formula & system & functional & remark & result \\
\hline
(2×2)-O_hcp/Ru(0001) at θ_O = 0.25 & surface Ru atom (bonded to 9 Ru, and to O of the adsorbate; 1.2 Å below the adsorbate-free surface's top heavy atom; one of 3 alike) beside reacted RuO4 (split into O2Ru (on Ru) and 2 × O (on Ru)), surface concentration Γ = 0.99 nm⁻² & RPBE ΔSCF on r2SCAN+rVV10 geometries & its lab check passed, but had no case like this; other products may be lower & binding energy of the Ru 3d5/2 photoemission line (zero at the Fermi level, calibrated using one measured line) 279.97 eV; Ru 3d5/2 relative binding energy (substrate line set to zero) -0.03 eV \\
pristine RuAl(110) & surface Ru atom (bonded to H, 6 Al and 4 Ru; level with the adsorbate-free surface's top heavy atom; one of 2 alike) beside reacted SiH3Cl (split into SiH (on Ru), 2 × H (on Ru) and Cl (on Al and Ru)), surface concentration Γ = 1.00 nm⁻² & RPBE ΔSCF on r2SCAN+rVV10 geometries & its lab check passed, but had no case like this; its calibration, in a metal, may not carry over; other products may be lower & binding energy of the Ru 3d5/2 photoemission line (zero at the Fermi level, calibrated using one measured line) 278.65 eV \\